Computed values

At the DFT-HSE06 level, Ru on Al's site in wurtzite AlN (space group P63mc) (charge 0, spin 1/2, about C1 symmetry, nucleus: Al with 4 N at 1.86 to 1.89 Å, 3.21 Å from the atom with the most spin) shows a ²⁷Al nuclear quadrupole coupling constant (NQCC) of -2.10 MHz, a ηQ of 0.28, a spin-up minus spin-down electron count in the atom's Voronoi cell of 0.014 electrons, a s-orbital spin population in the atom's PAW sphere of 0.003 electrons, a local p-channel spin population (PAW-sphere projection) of 0.003 electrons and a Nd↑ − Nd↓ in the atom's PAW sphere of 0.003 electrons. According to DFT-HSE06, Mn on Al's site in α-Al2O3 (space group R-3c) (charge +1, spin 3/2, about C3 symmetry, nucleus: Al with 6 O at 1.83 to 2.02 Å, 2.66 Å from the atom with the most spin) has a ²⁷Al nuclear quadrupole coupling constant (NQCC) of 4.67 MHz, a ηQ of 0.00, a spin-up minus spin-down electron count in the atom's Voronoi cell of 0.002 electrons, a s-orbital spin population in the atom's PAW sphere of 0.001 electrons and a local p-channel spin population (PAW-sphere projection) of 0.001 electrons. According to r²SCAN on HSE06 geometries, a carbon substitutional on oxygen next to an aluminum substitutional on zirconium in monoclinic ZrO2 (charge 0, spin 1/2, on the O site with 3 Zr at a mean 2.09 Å, about C1 symmetry, nucleus: Al with 3 O at 1.78 to 1.89 Å and 1 C at 1.95 Å, part of the defect, 1.95 Å from the atom with the most spin) (remark: this charge is never the stable one) has a ²⁷Al nuclear quadrupole coupling constant (NQCC) of -14.2 MHz and a spin-up minus spin-down electron count in the atom's Voronoi cell of 0.003 electrons. At the r²SCAN on HSE06 geometries level, a niobium substitutional on hafnium next to an aluminum substitutional on hafnium in monoclinic HfO2 (charge -1, spin 1/2, about C1 symmetry, nucleus: Al with 6 O at 1.85 to 2.11 Å, part of the defect, 3.77 Å from the atom with the most spin) shows a ²⁷Al nuclear quadrupole coupling constant (NQCC) of -2.94 MHz and a spin-up minus spin-down electron count in the atom's Voronoi cell of 0.001 electrons. At the DD-PBE0 on HSE06 geometries level, an aluminum substitutional on germanium in α-quartz GeO2 (charge 0, spin 1/2, about C1 symmetry, nucleus: Al with 4 O at 1.70 to 1.87 Å, part of the defect, 1.87 Å from the atom with the most spin) (remark: HSE06, which gave the structure, may spread the hole too far) shows a ²⁷Al nuclear quadrupole coupling constant (NQCC) of 16.3 MHz and a spin-up minus spin-down electron count in the atom's Voronoi cell of -0.010 electrons. According to DD-PBE0 on HSE06 geometries, Al on Si's site in ZrSiO4 (space group I41/amd) (charge +1, spin 1, about C2 symmetry, nucleus: Al with 4 O at 1.68 to 1.79 Å, part of the defect, 1.79 Å from the atom with the most spin) (remark: a lower, rearranged state exists) has a ²⁷Al nuclear quadrupole coupling constant (NQCC) of -19.5 MHz and a spin-up minus spin-down electron count in the atom's Voronoi cell of -0.005 electrons. At the r²SCAN on HSE06 geometries level, an yttrium substitutional on titanium next to an aluminum substitutional on titanium in anatase TiO2 (charge -1, spin 1/2, about Cs symmetry, nucleus: Al with 6 O at 1.85 to 2.03 Å, part of the defect, 2.03 Å from the atom with the most spin) (remark: this charge is never the stable one) shows a ²⁷Al nuclear quadrupole coupling constant (NQCC) of -4.66 MHz and a spin-up minus spin-down electron count in the atom's Voronoi cell of -0.007 electrons.